First-principles data

Q: What does PBE give for an Au atom occupying an Ag lattice site (site 1 of 2) in Ag3Cu3Sn2 (Pmm2, #25) (with 8.33% gold)?
A: The density of states within about 0.4 eV of the Fermi level is 0.275 states/eV per atom.

Q: What does PBE give for neutral interstitial Li in NiSi3P4 (Fmm2, #42) (in-plane strain: +0.75% biaxial, plane: (110), cell size: 32 atoms, μi = μi(pure element)) (remark: doubtful: it includes the strain energy of another functional's geometry)?
A: The formation energy is 0.73 eV.

Q: What does r²SCAN+D3(BJ) give for a 2D form of ordered GaTe0.5Se0.5 (P63mc, #186) (4L)?
A: The hole mass (harmonic mean over directions) is 2.314 m_e.

Q: What does PBE give for SnSiC2 (P-4m2)?
A: The volume is 13.2 Å³ per atom.

Q: What does HSE06 give for W2SSeTe2 (P3m1)?
A: The calculated widest gap near the Fermi level is 0.930 eV and the calculated gap between filled and empty levels is 0.930 eV.

Q: What does PBEsol give for a (11-20)-oriented surface of NaBiS2 (sodium bismuth disulfide) (R-3m, #166) (12.0 Å thick layer)?
A: The electron affinity is 3.23 eV.

Q: What does revPBE give for Li4RhH4 (I4/m, #87)?
A: The density of states within about 0.2 eV of the Fermi level is 0.134 states/eV per atom.

Task: estimate the PBE result for a Sb atom occupying a Pb lattice site in PbCdTe2 (R-3m, #166) (1/7 substitution).
Answer: lattice constant a 4.487 Å, lattice constant c 21.84 Å, mean distance from the doped site to its 6 nearest neighbours 3.140 Å and change in volume per atom -0.670 %

Q: What does revPBE give for Ti2HfCN2 (I4/mmm, #139)?
A: The density of states within about 0.2 eV of the Fermi level is 0.378 states/eV per atom.

Q: What does EAM (force field) give for Cu2Al3 (I4/mmm, #139)?
A: The volume is 13.1 Å³ per atom.

Q: What does PBE give for a (101)-oriented surface of NiIn2 (I4/mcm, #140) (8.4 Å thick layer)?
A: The calculated band gap is 0.00 eV.

Task: estimate the SCAN result for a (101) film of LiMgN (about 12 Å thick).
Answer: electron affinity 1.77 eV

Task: estimate the PBEsol result for a N atom occupying an O lattice site (site 2 of 6) in ordered Mg0.125Cd0.125Zn0.75O (Cm, #8) (1/16 substitution).
Answer: net spin moment of the cell 0.959 μB and largest spin moment on one atom 0.334 μB

Q: What does vdW-DF-cx give for a 2D form of GeSb2Se2Te2 (R3m, #160) (number of layers: 1)?
A: The formation energy is -0.14 eV per atom.

Task: estimate the PBE result for the (010) surface of YAlGe (Cmcm) (5.2 Å film) (remark: doubtful).
Answer: density of states within about 0.2 eV of the Fermi level 0.390 states/eV per atom

Task: estimate the PET-OMat-S (machine-learned potential) result for NbW2ZrSi4 (Pm).
Answer: volume 15.4 Å³ per atom